Computed values

* In2BP2As [I-4m2]: HSE06 theoretical band gap 0.71 eV
* BePb3S4 [I-42m], on the lattice of BeHg3S4: B3LYP theoretical band gap 0.23 eV